crystal & symmetry & theory & result \\
\hline
Ba-Ag-Bi compound BaAg$_2$Bi$_2$ & P4/nmm, #129 & r²SCAN+rVV10 & states at Fermi level with spin-orbit coupling 0.31 per eV per atom \\
magnesium bismuth nitride (Mg$_2$BiN) & R-3m, #166 & r2SCAN & states at Fermi level with spin-orbit coupling 0.11 per eV per atom \\
Ca-Pt-In compound Ca$_6$Pt$_2$In & Immm, #71 & r2SCAN & states at Fermi level with spin-orbit coupling 0.61 per eV per atom \\
La-Y-Ir compound La$_2$YIr$_2$ & P4/mbm, #127 & r2SCAN & states at Fermi level with spin-orbit coupling 0.66 per eV per atom; cohesive energy with spin-orbit coupling 5.57 eV/atom \\